First-principles data

[DFT-r2SCAN] hcp Ru(0001) with one adsorbed N atom per cell, 101 Å² surface cell (remark: not checked against measurements): k∥-conserving fraction of electron reflection = 0.62, interband reflection probability of electrons = 0.30
[DFT-r2SCAN] Al-terminated CsCl-type RuAl(100) roughened by 0.5 monolayer of its own atoms on random lattice sites, mean of 2 samples, 142 Å² surface cell (remark: not checked against measurements; a wider cell would probably scatter more): k∥-conserving fraction of electron reflection = 0.45, interband reflection probability of electrons = 0.31
[DFT-r2SCAN] Si adatom on fcc Cu(100), one per surface cell, 102 Å² surface cell (remark: not checked against measurements): k∥-conserving fraction of electron reflection = 0.50, interband reflection probability of electrons = 0.00
[DFT-r2SCAN] titanium adsorption system on bcc molybdenum (110) with one adsorbed atom per cell, 112 Å² surface cell (remark: not checked against measurements): k∥-conserving fraction of electron reflection = 0.60, interband reflection probability of electrons = 0.28